Formula & System & Functional & Remark & Shortest bond from adsorbate P to surface Zn [Å] & Largest change in P-H bond length on adsorption [Å] \\
\hline
adsorption of PH3 on fluorinated wurtzite ZnO(0001) carrying 5.6 bridging F per square nanometre & not dissociated, surface concentration 0.92E14 cm-2 & r2SCAN+rVV10 & the slab has an unscreened polarization field; a bond of the surface opens & 2.38 & -0.015 \\